Simulation summary

r2SCAN predicts that a (110)-oriented Hf2ZrCoCu2Al3 surface (Amm2) (film 3.7 angstroms in thickness) has a γ_surf of 2.25 J/m².

HSE06+D3 predicts that a sheet of InGaSeTe (P3m1) (3 layers) has a cleavage energy of 0.19 J/m².

HSE06 predicts that calcium at the tantalum position (Ca_{Ta}) (site 1 of 2) in TaIr (Pmma) (site fraction 1/12) has a DOS near E_F (about ±0.4 eV) of 0.587 states/eV per atom.

r2SCAN gives BiSbAs2 (Pm) a DOS near E_F (about ±0.4 eV) of 0.124 states/eV per atom.

PBEsol+DMFT gives lithium at the aluminum position (Li_{Al}) in MnAl (Pm-3m) (site fraction 1/16) a largest persistent d-electron local moment in the paramagnet of 2.329 Bohr magnetons and a maximum short-time (τ = 0) d-shell moment of 2.786 Bohr magnetons.

r2SCAN gives tin at the gallium position (Sn_{Ga}) (next to 1 Ga and 3 Ir) in Sc3IrGa3 (C2/m) (site fraction 1/18) a ΔE_sub of 0.42 eV.

PBEsol gives a (010)-oriented ZnGaSnSb3 surface (Imm2) (film 8.9 angstroms in thickness) a mean nearest-neighbour distance of 2.670 angstrom, a film thickness measured between the outermost atomic centers of 7.194 angstrom and a shortest interatomic distance d_min of 2.613 angstrom.

HSE06 gives sulfur at the oxygen position (S_{O}) (site 1 of 4) in KLa2TaO6 (C2/m) (site fraction 1/24) a computed largest E_g near the Fermi energy of 4.457 eV and a computed occupied-unoccupied gap of 4.457 eV.

PBEsol predicts that Au5Ag6Sn (Immm) (remark: without LO-TO splitting) has a highest phonon wavenumber at q = 0 (without LO–TO splitting) of 159 cm-1.

HSE06 gives a (0001)-oriented Fr2ThI6 surface (P-3m1) (film 13.7 angstroms in thickness) a computed E_g of 4.20 eV.

rVV10 gives Br substituting for As (6-fold site) in WAs2 (C2/m) (12.5% Br) a DOS near E_F (about ±0.4 eV) of 0.473 states/eV per atom.

r2SCAN+rVV10 gives a neutral Br vacancy (site 3 of 4) in TcBr3 (Pmmn) (32-atom cell, Br-rich) a formation energy of 2.73 eV.

HSE06 predicts that the (100) surface of BaSr2O3 (Immm) (3.7 Å film) has a computed E_g of 2.85 eV.

r2SCAN+D3(BJ) predicts that Au substituting for Mg in geikielite (MgTiO3) (R-3) (1 in 8) has a ΔE_sub of 8.09 eV.

r2SCAN predicts that Sn substituting for Sb (site 1 of 4) in Al8PAs3Sb4 (R3m) (25% Sn) has an a-axis length of 4.142 angstrom, a unit-cell parameter c of 83.29 angstrom, an average bond length at the dopant site (4 nearest neighbors) of 2.696 angstrom and a ΔV_atom/V_atom of -0.035 %.

r2SCAN predicts that a neutral missing germanium atom (v_{Ge}) in GeSi4 (I41/a) (cell size N_atoms = 40) has a mean outward relaxation of the nearest neighbours around the defect of -0.202 angstrom and a maximum host-atom displacement of 0.228 angstrom.